Computed values

Within LAK, a substitutional Sb impurity at the Ge site (Sb_Ge) (site 1 of 2) in HfZrGe2O8 [I-4m2, No. 119] (on 1 of 6 sublattice sites) (remark: doubtful) is found to have a net spin moment of the cell of 1 μB.
Within r2SCAN, a neutral Mg vacancy in perovskite KMgF3 [Pm-3m] (40-atom cell) is found to have a net spin moment of the cell of 2 μB and a largest spin moment on one atom of 0.224 μB.
Within PBEsol, a substitutional In impurity at the Pb site (In_Pb) in B1 lead telluride (on 1 of 16 sublattice sites) (remark: doubtful) is found to have a net spin moment of the cell of 0.003 μB and a largest spin moment on one atom of 0.000 μB.
Pb substituting for Bi in BiBr3 [C2/m] (1 in 8) was studied in rev-vdW-DF2 (remark: doubtful: the moment doesn't fit the electron count, so bands are partly filled on this k-mesh), where its net spin moment of the cell equals 0.847 μB and its largest spin moment on one atom equals 0.124 μB.
Mg substituting for Al (site 2 of 3) in AlBN2 [Cm] (1 in 9) was studied in PBE+D3(BJ) (remark: doubtful), where its net spin moment of the cell equals 0.499 μB and its largest spin moment on one atom equals 0.115 μB.
Within HSE03, the neutral Ti vacancy (V_Ti) in titanium orthosilicate [Cmmm, No. 65] (simulation box of 24 atoms) (remark: doubtful) is found to have a net spin moment of the cell of 3.996 μB.
Within LDA, a neutral Al-on-P antisite (Al_P) (site 1 of 3) in Al4P3As [Pm, No. 6] (simulation box of 32 atoms) (remark: doubtful: the moment doesn't fit the electron count, so bands are partly filled on this k-mesh) is found to have a net spin moment of the cell of 1.859 μB and a largest spin moment on one atom of 0.186 μB.
A substitutional Zn impurity at the Ga site (Zn_Ga) (site 2 of 3) in InGa3O6 [R3, No. 146] (8.33% Zn substitution) was studied in PBEsol, where its net spin moment of the cell equals 1 μB and its largest spin moment on one atom equals 0.112 μB.